DFT results

Within RPBE//rev-vdW-DF2, the reaction cyclo[C(CH(CH3)2)CH2CH2CH(CH3)CH2CH2]* → cyclo[C(CH(CH3)2)CH2CH2CH(CH3)CH2CH]* + H* on Ru(10-15) (remark: not checked against measurements) is found to have a ΔE_rxn (species adsorbed separately) of -0.85 eV. Within RPBE//rev-vdW-DF2, *CCCHCHCCHO → *CCCHCHCCO + *H over Mo(111) (remark: not checked against measurements) is found to have a ΔE_rxn (species adsorbed separately) of -0.53 eV.